First-principles data

At the DFT (r2SCAN) level, Ba₂EuPaO₆ [P2₁/c] shows an EFG Vzz (Ba) of -8.12 ×10²¹ V/m², a Ba quadrupolar asymmetry parameter ηQ of 0.17, a size of the Ba NMR quadrupolar coupling CQ of 46.3 MHz and a highest Ba NQR frequency of 23.3 MHz. According to DFT (r2SCAN), VFePd₄ [P4/mmm] has an EFG Vzz (V) of 2.98 ×10²¹ V/m², a V quadrupolar asymmetry parameter ηQ of 0.34, a size of the V NMR quadrupolar coupling CQ of 3.74 MHz, a highest V NQR frequency of 0.793 MHz, an EFG Vzz (Fe) of 2.80 ×10²¹ V/m² and a Fe quadrupolar asymmetry parameter ηQ of 0.25. According to r2SCAN+U, monoclinic WO₂ has an EFG Vzz (W) of -22.2 ×10²¹ V/m² and a W quadrupolar asymmetry parameter ηQ of 0.77. At the r2SCAN+rVV10 level, RbZnSbBr₆ [P312] shows an EFG Vzz (Rb) of -2.09 ×10²¹ V/m², a Rb quadrupolar asymmetry parameter ηQ of 0.00, a size of the Rb NMR quadrupolar coupling CQ of 6.75 MHz, a highest Rb NQR frequency of 3.37 MHz, an EFG Vzz (Zn) of -0.30 ×10²¹ V/m² and a Zn quadrupolar asymmetry parameter ηQ of 0.00.